First-principles data

[transition-state theory on HSE06-D3(BJ)//r2SCAN+rVV10] amorphous SiO2 with 4.1 OH/nm², reaction O-H* + Ru(EtCp)(dmpd) → O-Ru(EtCp)* + Hdmpd (Ru(EtCp)(dmpd) = (2,4-dimethylpentadienyl)(ethylcyclopentadienyl)ruthenium) at a full inhibitor layer of butylphosphonic acid (bound by BuPO3H2 + OH* → PC4H10O3* + H2O; 3.4 per nm²), 10 Pa gas pressure, 1.45 nm² cell (remark: not checked against measurements; from a constrained structure, not a true saddle; one patch of a glass that a learned potential made; the final products' energy is unknown; the slab has a lower form; with estimated vibrations): log10 of the net rate per site in s⁻¹ at 150 °C, ignoring competing reactions = -38.6, log10 of the net rate per site in s⁻¹ at 250 °C, ignoring competing reactions = -31.6, log10 of the net rate per site in s⁻¹ at 350 °C, ignoring competing reactions = -26.7
[transition-state theory on rev-vdW-DF2//r2SCAN+rVV10] bare Ru(0001) surface, reaction Ta(NMe2)5 → Ta(NMe2)4* + NMe2* (Ta(NMe2)5 = pentakis(dimethylamido)tantalum) at a full inhibitor layer of aniline (bound by aniline → C6H6N* + ½ H2; 1.9 per nm²), 10 Pa gas pressure, 1.57 nm² cell (remark: not checked against measurements; a product has no bond to the surface, and might desorb; the product can fall back, so it assumes a further step that takes 1 s; with estimated vibrations): log10 of the net rate per site in s⁻¹ at 150 °C, ignoring competing reactions = -18.9, log10 of the net rate per site in s⁻¹ at 250 °C, ignoring competing reactions = -16.6, log10 of the net rate per site in s⁻¹ at 350 °C, ignoring competing reactions = -15.8
[transition-state theory on r2SCAN+rVV10] bare Mo(110) surface, reaction MoCp2H2 → MoH(C5H5)2* + H* (MoCp2H2 = bis(cyclopentadienyl)dihydridomolybdenum) at a full inhibitor layer of (dimethylamino)trimethylsilane (bound by SiMe3(NMe2) → SiC5H14N* + ½ H2; 2.0 per nm²), 10 Pa gas pressure, 1.54 nm² cell (remark: not checked against measurements; from a constrained structure, not a true saddle; the inhibitors move aside, over an unknown barrier; the top may be a constrained point on the way into the layer; with estimated vibrations): log10 of the net rate per site in s⁻¹ at 150 °C, ignoring competing reactions = -4.8, log10 of the net rate per site in s⁻¹ at 250 °C, ignoring competing reactions = -4.1, log10 of the net rate per site in s⁻¹ at 350 °C, ignoring competing reactions = -3.6
[transition-state theory on r2SCAN+rVV10] wurtzite CoO(0001) with 5.7 bridging OH per nm² (a model of cobalt's native oxide), reaction O-H* + Ru(tmm)(CO)3 → O-Ru(CO)3(tmm·H)* (Ru(tmm)(CO)3 = tricarbonyl(trimethylenemethane)ruthenium) at a full inhibitor layer of acetylacetone (enol) (bound by Hacac + OH* → C5H7O2* + H2O; 2.8 per nm²), less one molecule per cell,, 1.40 nm² cell, gas at 10 Pa (remark: not checked against measurements; from a constrained structure, not a true saddle; other bonds change too; the true top may be higher; with estimated vibrations): log10 of the net rate per site in s⁻¹ at 150 °C, ignoring competing reactions = -12.6, log10 of the net rate per site in s⁻¹ at 250 °C, ignoring competing reactions = -10.4, log10 of the net rate per site in s⁻¹ at 350 °C, ignoring competing reactions = -9.1
[transition-state theory on r2SCAN+rVV10] bare W(110) surface, reaction HfCp(NMe2)3 → Hf(C5H5)(NMe2)2* + NMe2* (HfCp(NMe2)3 = (cyclopentadienyl)tris(dimethylamido)hafnium) at a full inhibitor layer of methanethiol (bound by MeSH → CH3S* + ½ H2; 8.1 per nm²), 10 Pa gas pressure, 1.48 nm² cell (remark: not checked against measurements; a surface atom is drawn up, over an unknown barrier; from a constrained structure, not a true saddle; the final products' energy is unknown; with estimated vibrations): log10 of the net rate per site in s⁻¹ at 150 °C, ignoring competing reactions = -67.1, log10 of the net rate per site in s⁻¹ at 250 °C, ignoring competing reactions = -55.7, log10 of the net rate per site in s⁻¹ at 350 °C, ignoring competing reactions = -47.9
[transition-state theory on r2SCAN+rVV10] clean TiN (100) facet, reaction Mo(cht)(CO)3 → Mo(cht)(CO)2* + CO* (Mo(cht)(CO)3 = tricarbonyl(cycloheptatriene)molybdenum) at a full inhibitor layer of butanethiol (bound by BuSH → C4H9S* + ½ H2; 5.6 per nm²), 10 Pa gas pressure, 1.78 nm² cell (remark: not checked against measurements; from a constrained structure, not a true saddle; its electronic state is in doubt; the final products' energy is unknown; the reference layer relaxed to a lower form; with estimated vibrations): log10 of the net rate per site in s⁻¹ at 150 °C, ignoring competing reactions = -80.9, log10 of the net rate per site in s⁻¹ at 250 °C, ignoring competing reactions = -66.1, log10 of the net rate per site in s⁻¹ at 350 °C, ignoring competing reactions = -56.0
[transition-state theory on r2SCAN+rVV10] amorphous TiO2 with 4.1 OH/nm², reaction O-H* + MoCl5 → O-MoCl4* + HCl at a full inhibitor layer of aniline (bound by aniline + OH* → C6H6N* + H2O; 2.7 per nm²), less one molecule per cell,, 10 Pa gas pressure, 1.46 nm² cell (remark: not checked against measurements; from a constrained structure, not a true saddle; one patch of a glass that a learned potential made; the products lie above the transition state; with estimated vibrations): log10 of the net rate per site in s⁻¹ at 250 °C, ignoring competing reactions = 4.1, log10 of the net rate per site in s⁻¹ at 400 °C, ignoring competing reactions = 4.1, log10 of the net rate per site in s⁻¹ at 550 °C, ignoring competing reactions = 4.0
[transition-state theory on ωB97M-V//r2SCAN+rVV10] amorphous Al2O3 with 7.2 OH/nm², reaction O-H* + Hf(NMe2)4 → O-Hf(NMe2)3* + HNMe2 (Hf(NMe2)4 = tetrakis(dimethylamido)hafnium) at a full inhibitor layer of acetylacetone (enol) (bound by Hacac + OH* → C5H7O2* + H2O; 3.6 per nm²), less one molecule per cell,, 10 Pa gas pressure, 1.11 nm² cell (remark: not checked against measurements; an unconfirmed saddle; one patch of a glass that a learned potential made; the separated products may be too high; the slab has a lower form; with estimated vibrations): log10 of the net rate per site in s⁻¹ at 150 °C, ignoring competing reactions = -11.1, log10 of the net rate per site in s⁻¹ at 250 °C, ignoring competing reactions = -10.5, log10 of the net rate per site in s⁻¹ at 350 °C, ignoring competing reactions = -10.0
[transition-state theory on r2SCAN+rVV10] amorphous HfO2 with 6.7 OH/nm², reaction O-H* + HfCp2Me2 → O-Hf(C5H5)2Me* + CH4 (HfCp2Me2 = bis(cyclopentadienyl)dimethylhafnium) at a full inhibitor layer of acetylacetone (enol) (bound by Hacac + OH* → C5H7O2* + H2O; 3.3 per nm²), 10 Pa gas pressure, 1.19 nm² cell (remark: not checked against measurements; a spectator ligand has slipped on or left its metal; a surface atom is drawn up, over an unknown barrier; an unconfirmed saddle; one patch of a glass that a learned potential made; with estimated vibrations): log10 of the net rate per site in s⁻¹ at 150 °C, ignoring competing reactions = -24.1, log10 of the net rate per site in s⁻¹ at 250 °C, ignoring competing reactions = -20.0, log10 of the net rate per site in s⁻¹ at 350 °C, ignoring competing reactions = -17.2
[transition-state theory on optB88-vdW//r2SCAN+rVV10] bare Cu(111), reaction Ru(tmm)(CO)3 → Ru(tmm)(CO)2* + CO* (Ru(tmm)(CO)3 = tricarbonyl(trimethylenemethane)ruthenium) at a full inhibitor layer of iodoethane (bound by EtI → C2H5* + I*; 2.7 per nm²), 1.48 nm² cell, gas at 10 Pa (remark: not checked against measurements; from a constrained structure, not a true saddle; the product can fall back, so it assumes a further step that takes 1 s; with estimated vibrations): log10 of the net rate per site in s⁻¹ at 150 °C, ignoring competing reactions = -14.8, log10 of the net rate per site in s⁻¹ at 250 °C, ignoring competing reactions = -14.5, log10 of the net rate per site in s⁻¹ at 350 °C, ignoring competing reactions = -14.3
[transition-state theory on HSE06-D3(BJ)//r2SCAN+rVV10] Cu2O(100) with 5.6×10¹⁴ cm⁻² bridging OH (copper native oxide model), reaction O-H* + Ru(chd)(CO)3 → O-Ru(CO)3(chd·H)* (Ru(chd)(CO)3 = tricarbonyl(1,3-cyclohexadiene)ruthenium), 10 Pa gas pressure, 1.43 nm² cell (remark: r2SCAN+rVV10 missed its lab check on sticking probabilities; a lower path may exist; the product can fall back, so it assumes a further step that takes 1 s; with estimated vibrations): log10 of the net rate per site in s⁻¹ at 150 °C, ignoring competing reactions = -17.4, log10 of the net rate per site in s⁻¹ at 250 °C, ignoring competing reactions = -16.9, log10 of the net rate per site in s⁻¹ at 350 °C, ignoring competing reactions = -16.6, log10 of the net rate per site in s⁻¹ at 450 °C, ignoring competing reactions = -16.3
[transition-state theory on optB88-vdW//r2SCAN+rVV10] Si0.5Ge0.5(100), with OH on each dimer's Si and H on its Ge, on alternate sides of the row, reaction Ge-H* + aniline → Ge-NHPh* + H2, 1.22 nm² cell, gas at 10 Pa (remark: r2SCAN+rVV10 missed its lab check on sticking probabilities; one random arrangement of the alloy; with estimated vibrations): log10 of the net rate per site in s⁻¹ at 150 °C, ignoring competing reactions = -11.7, log10 of the net rate per site in s⁻¹ at 250 °C, ignoring competing reactions = -9.7, log10 of the net rate per site in s⁻¹ at 350 °C, ignoring competing reactions = -8.4, log10 of the net rate per site in s⁻¹ at 450 °C, ignoring competing reactions = -7.4